{"formula": "second transition state in the aqueous cleavage of the Ga-N bond of [Ga(OH)3-NH2]⁻ (a cluster model of GaN in an alkali) by F⁻", "case": "3 further explicit waters, etchant at 1 mol/L, a path on which the metal first binds the new group; at this point: Ga-N breaks", "xc": "B3LYP-D4/C-PCM", "remark": "continuum solvation is poor at so high a charge", "Ga–N_LG distance (LG: leaving group) [angstrom]": 2.964, "magnitude of the imaginary wavenumber [1/cm]": 119}
{"formula": "clean monoclinic HfO2(-111) surface", "case": "O atom (bonded to H and C, and to Hf of the surface) of intact adsorbed hexafluoroacetylacetone (enol), adsorption density 0.76 nm⁻²", "xc": "r2SCAN on r2SCAN+rVV10 geometries", "remark": "at best metastable, as a reacted form is lower", "atoms-in-molecules (AIM) charge on O in the ground state [e]": -1.17, "q_Bader(O) with the core hole (hole charge included) [e]": -0.74, "number of electrons gained by the adsorbate on core-hole formation from Bader analysis, which overestimates the charge transfer": 0.21}
{"formula": "bare Ru(0001) versus amorphous Si2N2O with 1.7 NH2, 3.4 OH and 3.4 NH per nm²", "case": "initial uptake of tricarbonyl(trimethylenemethane)ruthenium with no inhibitor, precursor at 10 Pa", "xc": "transition-state theory on optB88-vdW//r2SCAN+rVV10 (no better than guessing on published processes)", "remark": "r2SCAN+rVV10 missed its lab check on sticking probabilities; first steps on ideal surfaces, not a film's selectivity; one patch of a glass that a learned potential made; the limits are for a further step that takes 1 s or no time; the slab has a lower form; this approach missed its lab check on selectivity; uptake on Ru(0001) may be too high", "lower limit of log10 of the uptake-rate ratio Ru(0001)/Si2N2O at 150 °C": 6.9, "lower limit of log10 of the uptake-rate ratio Ru(0001)/Si2N2O at 250 °C": 6.5, "lower limit of log10 of the uptake-rate ratio Ru(0001)/Si2N2O at 350 °C": 6.2, "upper limit of log10 of the uptake rate on Ru(0001) over that on Si2N2O at 150 °C": 10.9, "upper limit of log10 of the uptake rate on Ru(0001) over that on Si2N2O at 250 °C": 11.8, "upper limit of log10 of the uptake rate on Ru(0001) over that on Si2N2O at 350 °C": 10.5}
{"formula": "a (111) superlattice of rock-salt MgO and CaO", "case": "1 and 1 cation planes in turn, stress-free, space group R-3m", "xc": "HSE06 on r2SCAN+rVV10 geometries", "remark": "not checked against measurements", "theoretical E_gap [eV]": 6.16}
{"formula": "bare (111) surface of Cu2O", "case": "ordered monolayer of the amine C8H19N (R-NH2 → RNH2*, R = octyl)", "xc": "rev-vdW-DF2", "remark": "not checked against measurements; a non-stoichiometric surface may be more stable; a small difference, which magnifies errors; at one density or more, not every molecule is bonded to the surface; at one density or more, includes a rearrangement of the surface", "reaction energy per additional molecule as coverage goes from 3.23 to 4.84 nm⁻² (negative if favourable) [eV]": -1.1}
{"formula": "clean Ru(0001)", "case": "reaction CH3S* → CH3* + S* at a full inhibitor layer of methanethiol (bound by MeSH → CH3S* + ½ H2; 6.3 per nm²), surface cell area 1.57 nm²", "xc": "r2SCAN+rVV10", "remark": "this method missed its lab check on layers' densities and losses; the products may lie far above their lowest places", "ΔE_r (products adsorbed on the surface) [eV]": -0.09}
{"formula": "S-site-doped 2H-WS2 (P63/mmc) with an atomic ratio N/(S + N) of 2.08% (7.7×10²⁰ cm⁻³)", "case": "ordered uncharged dopants in a bulk layered crystal, r2SCAN+rVV10-optimized lattice of the undoped material, spin-orbit effects ignored", "xc": "r2SCAN on r2SCAN+rVV10 geometries", "remark": "not checked against measurements; one dopant per cell can't show mixed charge states", "free-hole density normalized to the dopant density (p/N_dop)": 1}
{"formula": "diamond cubic elemental silicon", "case": "iridium in an interstitial position, charge 0, spin 1/2, about Cs symmetry, nucleus: Si with 4 Si at 2.33 to 2.37 Å, 2.33 Å from the atom with the most spin", "xc": "HSE06", "remark": "the isotropic part lacks core polarization", "²⁹Si A-tensor principal component of least magnitude [MHz]": 9.34, "middle principal silicon-29 HFC value by magnitude [MHz]": 9.45, "largest-magnitude principal value of the ²⁹Si hyperfine tensor [MHz]": 10.9}
{"formula": "quartz (silicon(IV) oxide)", "sg": "P3221, #154", "case": "silicon self-interstitial, charge +1, spin 1/2, about C1 symmetry, nucleus: Si with 3 O at 1.59 to 1.62 Å and 1 Si at 2.30 Å, 2.3 Å from the atom with the most spin", "xc": "r2SCAN on HSE06 geometries", "remark": "the state is in doubt", "Voronoi atomic spin population ρ [electrons]": 0.136}
{"formula": "Si(001)-(2×1):H surface, apart from the reacting sites", "case": "reaction GeH4(g) → GeH3* + H* (dissociative adsorption; GeH3 goes to the Ge atom and H to the Si atom) at the two atoms of one dimer (bare Si and bare Ge), 2.36 nm² supercell", "xc": "transition-state theory on rev-vdW-DF2//r2SCAN+rVV10", "remark": "r2SCAN+rVV10 missed its lab check on barriers", "log k (base 10, s⁻¹) referenced to the adsorbed state, T = 800 °C": 10.4, "log k (base 10, s⁻¹) referenced to the adsorbed state, T = 1000 °C": 10.7}
{"formula": "free-standing monolayer MoSi2N4", "xc": "dielectric-dependent range-separated hybrid r2SCAN", "remark": "such values missed their lab check", "E_VBM − E_vac [eV]": -6.03}
{"formula": "isolated system of one neutral boron atom and one neutral selenium atom", "case": "lowest electronic state found, unrestricted calculation", "xc": "scalar-relativistic r2SCAN", "N↑ − N↓ at 0.1 Å separation": 1, "N↑ − N↓ at 0.125 Å separation": 1, "N↑ − N↓ at 0.15 Å separation": 1, "N↑ − N↓ at 0.2 Å separation": 1, "N↑ − N↓ at 0.25 Å separation": 1, "N↑ − N↓ at 0.3 Å separation": 1}